Formula & Symmetry & System & Functional & Elastic stiffness coefficient c11 [GPa] & Elastic stiffness coefficient c12 [GPa] & Elastic stiffness coefficient c44 [GPa] \\
\hline
LaH2 & Fm-3m & on the lattice of LuH2 & PET-MAD-S 1.6 (machine-learned potential) & 170.9 & 184.2 & 5.71 \\